Computed values

Calculations on the aqueous oxidation of the Ga-P bond of Ga(OH)2(H2O)-PH2 (a cluster model of GaP) by HO2⁻ (3 further explicit waters, etchant at 1 mol/L, multistep oxidation) with LC-ωPBE-D3(BJ)/SMD//B3LYP-D4 (remark: this method missed its lab check; the change with temperature is unreliable; the metal has fewer neighbors than in many solids, so may react far more easily than its film; the metal may hold too few waters; ωB97M-V's barriers on metals are below measured ones) yield a decadic logarithm of the Eyring–Polanyi rate per bond in s⁻¹ at 80 °C with etchant at 1 mol dm⁻³ of -5.9.